DFT results

1. strontium lanthanum gold germanide SrLaAuGe (F-43m), (110) slab, 10.6-Å-thick slab: PET-OMat-S (machine-learned potential) surface formation energy 0.54 J m⁻²
2. intermetallic FeCoPt2(100) surface (I4/mmm), 7.5-Å-thick slab: PBEsol surface formation energy 2.56 J m⁻²
3. CHf2Si(11-20) surface (P63/mmc), 6.5-Å-thick slab: r²SCAN surface formation energy 2.22 J m⁻²
4. V3GaC (Cmcm), (110) surface, 11.3 Å film: r²SCAN+SOC (remark: doubtful: it includes the strain energy of another functional's geometry) surface formation energy 2.97 J m⁻²
5. intermetallic Ca3MgIn4(110) surface (P4/mmm), 13.1-Å-thick slab: LDA (remark: doubtful: it includes the strain energy of another functional's geometry) surface formation energy 0.71 J m⁻²
6. palladium fluoride PdF3 (P321), (10-10) slab, 6.3-Å-thick slab: LDA (remark: doubtful: it includes the strain energy of another functional's geometry) surface formation energy 0.47 J m⁻²
7. LaScO3 (P21/m), (001) surface, 12.8 Å film: PBEsol surface formation energy 0.63 J m⁻²
8. intermetallic CaPtZn2(11-20) surface (R3m), 8.7-Å-thick slab: r²SCAN surface formation energy 1.03 J m⁻²